DFT results

Task: estimate the HSE06 hybrid DFT result for InGaAl6As6BiSb in Cm (remark: doubtful: it includes the strain energy of another functional's geometry).
Answer: alloy formation enthalpy from the Cm parent compounds In2Al6As6BiSb and Ga2Al6As6BiSb -0.986 meV per atom